Computed values

WTiO4 in I-4m2, (100) surface, 5.9 Å film by DFT (LDA) (remark: doubtful: it includes the strain energy of another functional's geometry) → surface energy 1.83 J/m²
(0 1 0)-oriented W$_{2}$Si$_{3}$Ge surface in #38, 6.9 Å thick by DFT (PBE) (remark: doubtful: it includes the strain energy of another functional's geometry) → surface energy 2.08 J/m²
(1 1 0)-oriented AgPAsI surface in #25, 11.0 Å thick by DFT (PBEsol) (remark: doubtful: the cells may differ in a second way, such as a distortion that only some of them made, so their differences needn't come from the stated change) → surface energy -0.12 J/m²
(0 1 0)-oriented VPb$_{2}$YO$_{6}$ surface in #38, 12.4 Å thick by vdW-DF (remark: doubtful: it includes the strain energy of another functional's geometry) → surface energy 0.61 J/m²
BN in F-43m, (110) surface, 3.8 Å film by DFT (PBEsol) → surface energy 3.42 J/m²
(1 0 0)-oriented FeMgF$_{4}$ surface in #65, 10.0 Å thick by DFT (r2SCAN) → surface energy 0.74 J/m²
CSi2 in P3m1, (11-20) surface, 6.4 Å film by non-SCC DFTB (tight binding) → surface energy 1.61 J/m²
zirconium titanate (ZrTiO$_{4}$) in #12, (1 0 0) slab, 10.1 Å thick by PET-OMAD-S (machine-learned potential) → surface energy 1.19 J/m²
GaAlN2 in P3m1, (11-20) surface, 9.5 Å film by DFT (PBEsol) (remark: doubtful: it includes the strain energy of another functional's geometry) → surface energy 2.14 J/m²
NbW2Si6 in C2/m, (001) surface, 9.0 Å film by MACE-MPA-0 (machine-learned potential) → surface energy 2.48 J/m²
(1 0 0)-oriented TiZrSi$_{2}$ surface in #31, 5.6 Å thick by PET-MAD-S 1.6 (machine-learned potential) → surface energy 1.97 J/m²
(0001)-oriented Cd$_{3}$Th surface in #194, 7.3 Å thick by DFT (r2SCAN) → surface energy 1.03 J/m²
(1 0 0)-oriented ZrGeTe surface in #129, 5.8 Å thick by DFT (r2SCAN) → surface energy 1.34 J/m²
ScGaN2 in R-3m, (10-10) surface, 4.5 Å film by DFT (PBEsol) → surface energy 2.34 J/m²
magnesium orthostannate (Mg$_{2}$SnO$_{4}$) in #55, (0 1 0) slab, 14.7 Å thick by rigid-ion Morse (force field) → surface energy 1.22 J/m²
Ni3Sn2 in Pnma, (100) surface, 3.5 Å film by DFT (PBEsol) → surface energy 1.50 J/m²